Simulation summary

r²SCAN run on Yb3InC (Pm-3m) finished: 5d orbital population per Yb atom (occupied states) = 1.7, 4f orbital population per Yb atom (occupied states) = 13.5, centroid of the occupied Yb 4f PDOS (E_F = 0) = -0.68 eV, 5s orbital population per In atom (occupied states) = 1.0, centroid of the occupied In 5s PDOS (E_F = 0) = -5.29 eV, 5p orbital population per In atom (occupied states) = 2.2
r²SCAN run on ZrPd2Pt8 (C2/m) finished: unscreened Drude plasma frequency ħω_p = 3.35 eV, lowest of the three principal unscreened plasma energies = 3.21 eV, LSPR quality factor −ε′/ε″ (λ = 633 nm) = 0.65, α_s (opaque sample) = 29 %, daylight transmittance of a 10 nm film = 18 %, hyperbolic bandwidth = 0.00 eV
r²SCAN run on Mg3Pd12Sb (P4/mmm) finished: formation energy = -0.45 eV/atom
r²SCAN run on CrMnIr6 (P-6m2) finished: incompressibility = 293 GPa
r²SCAN run on Na2YInO4 (P2/m) finished: V_zz at the Y nucleus = 6.76 ×10²¹ V/m², EFG asymmetry parameter η at the Y site = 0.06, V_zz at the In nucleus = 4.28 ×10²¹ V/m², EFG asymmetry parameter η at the In site = 0.28, magnitude of e²qQ/h at the In site = 79.9 MHz, highest-frequency In NQR line = 13.2 MHz
r²SCAN run on MgIr2Sn (Fm-3m) finished: average volume per atom = 15.7 Å³ per atom
r²SCAN run on CaRh4Sb2 (P42/mnm) finished: formation energy = -0.56 eV/atom
r²SCAN run on Sn3SbAs4 (Cmmm) finished: CIELAB lightness L* = 91, CIELAB red-green coordinate a* = 0.00, colour coordinate b* = -2, CIELAB chroma C* = 2
r²SCAN run on Cs2HgOsF6 (C2/m) finished: Os-projected spin moment magnitude from a calculation with spin-orbit coupling = 0.94 μ_B, spin contribution to the total magnetic moment with SOC = 1.88 μB per formula unit
r²SCAN run on Ta4Ir5 (I4/mmm), 193Ir Mössbauer spectrum finished: average Mössbauer isomer shift (IS) referenced to iridium metal = 0.68 mm/s
r²SCAN run on Y2CoIrSi4 (Amm2) finished: 4d orbital population per Y atom (occupied states) = 2.2, centroid of the occupied Y 4d PDOS (E_F = 0) = -2.86 eV, 3d orbital population per Co atom (occupied states) = 8.1, centroid of the occupied Co 3d PDOS (E_F = 0) = -1.80 eV, 5d orbital population per Ir atom (occupied states) = 8.2, centroid of the occupied Ir 5d PDOS (E_F = 0) = -3.51 eV
r²SCAN run on RbH2BrF8 (C2/m) finished: formation energy = -1.57 eV/atom